a vacancy of Te beside a vacancy of Te in the same plane in free-standing monolayer 2H-WTe2 | rev-vdW-DF2 (remark: such values missed their lab check) | transition level above valence band (+1/0) -0.29 eV | transition level below conduction band (+1/0) 1.38 eV | transition level relative to the vacuum level (+1/0) -5.18 eV | transition level above valence band (0/-1) 0.65 eV | transition level below conduction band (0/-1) 0.45 eV | transition level relative to the vacuum level (0/-1) -4.25 eV
Cl on Te's site in free-standing monolayer GaTe | dielectric-dependent range-separated hybrid r2SCAN (remark: such values missed their lab check) | transition level above valence band (+1/0) 1.72 eV | transition level below conduction band (+1/0) 1.11 eV | transition level relative to the vacuum level (+1/0) -4.37 eV | transition level above valence band (0/-1) 2.05 eV | transition level below conduction band (0/-1) 0.78 eV | transition level relative to the vacuum level (0/-1) -4.04 eV
beta-silicon nitride, interstitial B | G₀W₀@r2SCAN + r2SCAN relaxation energies (remark: a lower state may be missing; an unsure finite-size correction; the host's gap may be too narrow; not converged with the cell's size; not checked against measurements) | transition level above valence band (+3/+2) 1.47 eV
zinc-blende AlAs (space group F-43m), Sr on Al's site | r2SCAN with HSE06 band edges + a polaron self-interaction correction (remark: may be too deep; a charge may not be stable; this method missed its lab check) | transition level above valence band (0/-1) 0.89 eV | transition level below conduction band (0/-1) 1.20 eV